First-principles data

formula & space group & case & functional & remark & result \\
\hline
RuRhCo6 & #25 & ε_biax = -2% in the (001) plane & PBEsol+DMFT & - & largest screened d-shell local moment in the paramagnetic phase 0.726 μ_B; instantaneous d-shell moment (maximum over sites) 1.612 μ_B; ratio of the quasiparticle effective mass to the band mass 1.926 \\
SnNi3 & #139 & - & PBEsol+DMFT & - & largest screened d-shell local moment in the paramagnetic phase 0.151 μ_B; instantaneous d-shell moment (maximum over sites) 0.986 μ_B; ratio of the quasiparticle effective mass to the band mass 1.552 \\
Ti4GaAlN2 & P-6m2 & - & PBEsol+DMFT & - & largest screened d-shell local moment in the paramagnetic phase 0.077 μ_B; instantaneous d-shell moment (maximum over sites) 1.554 μ_B; ratio of the quasiparticle effective mass to the band mass 1.165 \\
MgCdRh8Zn4Si2 & I4/mmm & - & PBEsol+DMFT & - & largest screened d-shell local moment in the paramagnetic phase 0.051 μ_B; instantaneous d-shell moment (maximum over sites) 1.087 μ_B; ratio of the quasiparticle effective mass to the band mass 1.124 \\
Co4Mn3 & #166 & - & PBEsol+DMFT & - & largest screened d-shell local moment in the paramagnetic phase 0.752 μ_B; instantaneous d-shell moment (maximum over sites) 2.175 μ_B; ratio of the quasiparticle effective mass to the band mass 1.707 \\
NiTlTe & #12 & - & PBEsol+DMFT & - & largest screened d-shell local moment in the paramagnetic phase 0.050 μ_B; instantaneous d-shell moment (maximum over sites) 0.954 μ_B; ratio of the quasiparticle effective mass to the band mass 1.185 \\
CoIn2TiO6 & #146 & ε_biax = +0.75% in the (0001) plane & PBEsol+DMFT & - & largest screened d-shell local moment in the paramagnetic phase 2.850 μ_B; instantaneous d-shell moment (maximum over sites) 2.878 μ_B \\
Mn3WO6 & R-3 & - & PBEsol+DMFT & not the ground state & largest screened d-shell local moment in the paramagnetic phase 4.825 μ_B; instantaneous d-shell moment (maximum over sites) 4.843 μ_B \\
bcc Fe & Im-3m & +3% biaxial strain in the (110) plane & PBEsol+DMFT & - & largest screened d-shell local moment in the paramagnetic phase 1.753 μ_B; instantaneous d-shell moment (maximum over sites) 2.336 μ_B \\
Mn2GeBr6 & #162 & ordered, space group P-31m, 33% unlike pairs & PBEsol+DMFT & - & largest screened d-shell local moment in the paramagnetic phase 4.876 μ_B; instantaneous d-shell moment (maximum over sites) 4.888 μ_B \\
NbMoTe4 & #164 & - & PBEsol+DMFT & - & largest screened d-shell local moment in the paramagnetic phase 0.294 μ_B; instantaneous d-shell moment (maximum over sites) 1.798 μ_B; ratio of the quasiparticle effective mass to the band mass 1.167 \\
Pd3NiSn2Sb6 & R-3 & +0.5% biaxial strain in the (10-10) plane & PBEsol+DMFT & - & largest screened d-shell local moment in the paramagnetic phase 0.023 μ_B; instantaneous d-shell moment (maximum over sites) 0.996 μ_B; ratio of the quasiparticle effective mass to the band mass 1.018 \\
MnNi5Pd2 & I4/mmm & - & PBEsol+DMFT & - & largest screened d-shell local moment in the paramagnetic phase 3.513 μ_B; instantaneous d-shell moment (maximum over sites) 3.680 μ_B \\
Ba2MnTeO6 & #139 & - & PBEsol+DMFT & not the ground state & largest screened d-shell local moment in the paramagnetic phase 4.788 μ_B; instantaneous d-shell moment (maximum over sites) 4.810 μ_B \\
FeZn6 & Fm-3m & +1% biaxial strain in the (111) plane & PBEsol+DMFT & - & largest screened d-shell local moment in the paramagnetic phase 0.494 μ_B; instantaneous d-shell moment (maximum over sites) 1.738 μ_B; ratio of the quasiparticle effective mass to the band mass 1.411 \\
Zr2TiCrS8 & #164 & - & PBEsol+DMFT & - & largest screened d-shell local moment in the paramagnetic phase 2.711 μ_B; instantaneous d-shell moment (maximum over sites) 3.053 μ_B \\
YNiGe2 & #63 & ε_biax = +1% in the (010) plane & PBEsol+DMFT & - & largest screened d-shell local moment in the paramagnetic phase 0.045 μ_B; instantaneous d-shell moment (maximum over sites) 0.976 μ_B; ratio of the quasiparticle effective mass to the band mass 1.086 \\
RuPt3 & #129 & under an applied pressure of 5 GPa & PBEsol+DMFT & - & largest screened d-shell local moment in the paramagnetic phase 0.134 μ_B; instantaneous d-shell moment (maximum over sites) 1.597 μ_B; ratio of the quasiparticle effective mass to the band mass 1.043 \\
MgTiS3 & C2/c & on the lattice of MgSiS3 & PBEsol+DMFT & - & largest screened d-shell local moment in the paramagnetic phase 0.061 μ_B; instantaneous d-shell moment (maximum over sites) 1.473 μ_B \\
FeIr6Cu & #123 & at the lattice parameters of FePt6Cu & PBEsol+DMFT & - & largest screened d-shell local moment in the paramagnetic phase 1.277 μ_B; instantaneous d-shell moment (maximum over sites) 2.203 μ_B; ratio of the quasiparticle effective mass to the band mass 1.336 \\
Fe2Pd7 & #162 & at the lattice parameters of Fe2Ni7 & PBEsol+DMFT & - & largest screened d-shell local moment in the paramagnetic phase 2.256 μ_B; instantaneous d-shell moment (maximum over sites) 2.584 μ_B \\
V2Sn3Se10 & P-3m1 & - & PBEsol+DMFT & - & largest screened d-shell local moment in the paramagnetic phase 1.233 μ_B; instantaneous d-shell moment (maximum over sites) 2.071 μ_B; ratio of the quasiparticle effective mass to the band mass 2.091 \\
Mn3AlTe6 & #6 & under an applied pressure of 4.5 GPa & PBEsol+DMFT & - & largest screened d-shell local moment in the paramagnetic phase 3.449 μ_B; instantaneous d-shell moment (maximum over sites) 3.616 μ_B \\
bilayer nickelate La326 & - & - & PBEsol+DMFT & - & largest screened d-shell local moment in the paramagnetic phase 1.415 μ_B; instantaneous d-shell moment (maximum over sites) 1.618 μ_B \\
BaFeS2O8 & P-3m1 & -0.75% uniaxial strain along [0001] & PBEsol+DMFT & - & largest screened d-shell local moment in the paramagnetic phase 3.870 μ_B; instantaneous d-shell moment (maximum over sites) 3.887 μ_B \\
RuIrNi2Cu8 & I4/mmm & - & PBEsol+DMFT & - & largest screened d-shell local moment in the paramagnetic phase 0.376 μ_B; instantaneous d-shell moment (maximum over sites) 1.560 μ_B; ratio of the quasiparticle effective mass to the band mass 1.335 \\
VMnFeMg & #216 & - & PBEsol+DMFT & - & largest screened d-shell local moment in the paramagnetic phase 2.875 μ_B; instantaneous d-shell moment (maximum over sites) 3.209 μ_B \\
MnFe3C4 & #25 & - & PBEsol+DMFT & - & largest screened d-shell local moment in the paramagnetic phase 0.248 μ_B; instantaneous d-shell moment (maximum over sites) 1.881 μ_B; ratio of the quasiparticle effective mass to the band mass 1.387 \\
Hf2TiW3C2 & #156 & ε_biax = +2.25% in the (0001) plane & PBEsol+DMFT & - & largest screened d-shell local moment in the paramagnetic phase 0.148 μ_B; instantaneous d-shell moment (maximum over sites) 1.564 μ_B; ratio of the quasiparticle effective mass to the band mass 1.029 \\
VRu5ZrN7 & #160 & at the lattice parameters of VTi5ZrN7 & PBEsol+DMFT & - & largest screened d-shell local moment in the paramagnetic phase 0.318 μ_B; instantaneous d-shell moment (maximum over sites) 1.505 μ_B; ratio of the quasiparticle effective mass to the band mass 1.317 \\
Fe3PtPd2Ni2 & #38 & - & PBEsol+DMFT & - & largest screened d-shell local moment in the paramagnetic phase 2.742 μ_B; instantaneous d-shell moment (maximum over sites) 2.902 μ_B \\
K2PdH3Cl & #38 & - & PBEsol+DMFT & - & largest screened d-shell local moment in the paramagnetic phase 0.013 μ_B; instantaneous d-shell moment (maximum over sites) 0.671 μ_B \\